{"compound": "K2CaBeP2", "space_group": "Ibam, no. 72", "method": "r2SCAN", "crystallographic density Dx [g/cm^3]": 2.09, "energy above the convex hull of competing phases [meV atom⁻¹]": 134, "cohesive energy [eV atom⁻¹]": 3.04}
{"compound": "Ni6MnO8", "space_group": "Cm, no. 8", "method": "r2SCAN+U", "crystallographic density Dx [g/cm^3]": 6.19, "energy above the convex hull of competing phases [meV atom⁻¹]": 60}
{"compound": "CsBa(CO3)F", "space_group": "P-6m2, no. 187", "method": "r2SCAN+rVV10", "formation energy from the elements [eV atom⁻¹]": -2.62}
{"compound": "OsGaGe", "space_group": "P4/nmm, no. 129", "method": "r2SCAN", "V/N [Å^3/atom]": 16.3}
{"compound": "TlCuF6", "space_group": "R-3, no. 148", "method": "r2SCAN", "site magnetic moment (max.) [Bohr magnetons]": 1.21, "μ0M [T]": 0.00, "energy advantage of parallel spin alignment over the best alternative arrangement [meV per magnetic atom]": -6}
{"compound": "Mg2Ni5O4F6", "space_group": "R-3m, no. 166", "method": "r2SCAN+U", "formation energy from the elements [eV atom⁻¹]": -2.28}
{"compound": "V3Ge2Si4", "space_group": "I4/mmm, no. 139", "method": "r2SCAN", "B0 [GPa]": 170}
{"compound": "Cs2Ca2BrCl5", "space_group": "I4/mmm", "method": "r2SCAN+rVV10", "formation energy from the elements [eV atom⁻¹]": -2.61}